PbSe2 in No. 140, free carriers (electrons) by r2SCAN + spin-orbit coupling (remark: The undoped crystal's own electrons and holes change the coefficient by 10 μV/K or more up to 10¹⁹ per cm³ at 300 K, up to 10²⁰ at 600 K and up to 10²⁰ at 900 K, and the second set's often at heavier doping and lower temperature too. Those values hang on the overlap, and on giving electrons and holes the same relaxation time. r2SCAN can close a real gap. HSE06 gives these bands no gap) → peak relaxation-time-normalized power factor at room temperature 3.0 ×10¹⁰ W/(m K² s), peak relaxation-time-normalized power factor at 600 K 9.8 ×10¹⁰ W/(m K² s), peak relaxation-time-normalized power factor at 900 K 18 ×10¹⁰ W/(m K² s)
BiSnBS4 in No. 4 by r2SCAN+rVV10 → vibrational free energy F_vib at T = 50 K 46 meV per atom, vibrational free energy F_vib at T = 100 K 41 meV per atom, vibrational free energy F_vib at T = 200 K 21 meV per atom, vibrational free energy F_vib at T = 298 K -8 meV per atom, vibrational free energy F_vib at T = 600 K -137 meV per atom, vibrational free energy F_vib at T = 1000 K -365 meV per atom
La3Au7Ge4 in C2/m, Ge 3d core level, reference: germanium, in space group 227 by r2SCAN → core-level binding energy referenced to the Fermi level 28.84 eV, core-level binding energy shift -0.52 eV, initial-state CLS -0.10 eV, final-state screening contribution to the chemical shift -0.42 eV
ThNiSn in No. 216 by r2SCAN → rms vibrational amplitude of thorium along a single axis at T = 0 K 0.029 Å, rms vibrational amplitude of nickel along a single axis at T = 0 K 0.048 Å, rms vibrational amplitude of tin along a single axis at T = 0 K 0.035 Å